Calculated properties

- MgCd₄Zn₃S₈ in P3m1, point defect Sb_S (site 5 of 8), on 1 of 24 sublattice sites: DFT (r2SCAN) (remark: doubtful: two programs disagree under PBEsol) net spin moment of the cell 1 μB
- Rb2AgCoCl6 in Fm-3m, S substituting for Cl, 1 in 24: MS1 (remark: doubtful: the run may have ended in a false, metastable or unconverged electronic or spin state) net spin moment of the cell 9 μB, largest spin moment on one atom 2.299 μB
- CsScTl2Cl6 in R3, neutral Cl vacancy (site 1 of 2), 30-atom cell: DFT (r2SCAN) net spin moment of the cell 1 μB, largest spin moment on one atom 0.113 μB
- TlSe-type In₀.₅Ga₀.₅Te, point defect Ni_Ga, on 1 of 8 sublattice sites: B3PW91 (remark: doubtful) net spin moment of the cell 1 μB
- Pb₈S₃Se₄Te in P4/mmm, point defect Br_Se (site 2 of 2), on 1 of 8 sublattice sites: DFT (r2SCAN) (remark: doubtful) net spin moment of the cell 0.239 μB, largest spin moment on one atom 0.031 μB
- Ca₄NiO₆ in R-3c, point defect Sc_Ca (8-fold site), 12.5% Sc-doped: WC net spin moment of the cell 1 μB, largest spin moment on one atom 0.701 μB
- TiP₂S₆ in R3, neutral point defect V_Ti, calculated in a cell of 36 atoms: r²SCAN+D3(BJ)-ATM net spin moment of the cell 4 μB, largest spin moment on one atom 0.284 μB
- CsHPtF6 in C2, Fe substituting for Pt, 1 in 4: r²SCAN+rVV10 net spin moment of the cell 4 μB, largest spin moment on one atom 3.175 μB
- CaTiP2O8 in C2/m, neutral P interstitial, 36-atom cell: optB88-vdW+U net spin moment of the cell 1 μB, largest spin moment on one atom 0.935 μB
- H₃GaNF₃ in C2, point defect Zn_Ga, on 1 of 6 sublattice sites: DFT (LDA) net spin moment of the cell 1 μB, largest spin moment on one atom 0.469 μB
- α-cristobalite silicon(IV) oxide in P4₁2₁2, neutral point defect V_Si, calculated in a cell of 24 atoms: DFT (LDA) net spin moment of the cell 4 μB, largest spin moment on one atom 0.730 μB
- Cd₂HgS₂Te in I-4m2, point defect Bi_Te, on 1 of 5 sublattice sites: MS1 (remark: doubtful: the moment doesn't fit the electron count, so bands are partly filled on this k-mesh) net spin moment of the cell 1.224 μB, largest spin moment on one atom 0.253 μB